DFT results

When tetragonal In4ZnPt (space group P4/mmm, No. 123) is calculated with r²SCAN, the wavelength of the dip in R(λ) is 740 nm and the reflectance at the dip is 67 %. When V4GeC2As (space group P-6m2) is calculated with r²SCAN, the wavelength of the dip in R(λ) is 420 nm and the reflectance at the dip is 38 %.